{"compound": "SiO2 on Si(001) (model 3)", "system": "Si atom (bonded to 4 Si at 2.36 to 2.43 Å; 0.5 Å into the Si from the interface) in a stack", "method": "HSE06", "remark": "one small model of the interface", "ground-state Si partial charge from intrinsic atomic orbitals [e]": -0.19}